| Formula | Space group | Case | Functional | Remark | Mass-weighted displacement ΔQ between charge states +1 and 0 [amu^½ Å] | Peak atomic displacement for the +1/0 charge-state pair [Å] |
|---|---|---|---|---|---|---|
| monoclinic HfO2 | P21/c | Li interstitial, M_tot = 0 μ_B at q = +1, M_tot = 1 μ_B at q = 0 | DD-r²SCAN | one charge is never the lowest (negative U) | 2.44 | 0.20 |